Computed values

Calculations on a 2D slab of W2MoTe3Se3 with PBEsol (remark: doubtful) yield a valence band maximum below the vacuum level of 5.08 eV. Calculations on Hf2SnSiO8 in I-4m2 with PBEsol yield a lattice constant a of 6.703 Å, a unit-cell edge length c of 6.365 Å, a density ρ of 7.337 g/cc, an average nearest-neighbour interatomic distance of 1.839 Å and an average nearest-neighbor distance around Si (CN = 4) of 1.650 Å. With PBEsol, we obtain for triclinic copper metavanadate (100) in P-1 (3.5 Å thick) a surface energy per unit area of 0.29 J/m2. Calculations on a sheet of WSeTe in P-3m1 (3 layers) with PBE+rVV10L (remark: doubtful) yield a valence band maximum below the vacuum level of 4.79 eV.